(1 1 0)-oriented Sc2SbS surface [Pnma, orthorhombic] | DFT-r2SCAN | work function: 3.0 eV
Y15WO18(O2)7 [Cm] | DFT-r2SCAN | crystallographic density Dx: 5.48 g cm⁻³ | signed distance to the hull of all other phases (positive above): 121 meV atom⁻¹ | E_coh: 6.48 eV per atom
scandium niobium chromium carbide (Sc2NbCrC3) [Cmcm, orthorhombic] | DFT-r2SCAN | crystallographic density Dx: 5.08 g cm⁻³ | signed distance to the hull of all other phases (positive above): 59 meV atom⁻¹ | E_coh: 6.38 eV per atom | N(EF): 0.34 per eV per atom
Ca3AsP2 [P-62m] | r²SCAN+rVV10 | magnetization M: 0.0 μB per atom